Computed values

HSE predicts that a Mg-on-Al substitution adjacent to a F-on-O substitution in alpha-Al2O3 (space group R-3c) (most favourable atomic arrangement for each defect charge) (remark: the pair may not be bound; a charge isn't stable at this strain; not checked against measurements) has a (0/-2) charge transition level above the VBM at +2% biaxial strain in the (001) plane of 7.568 eV.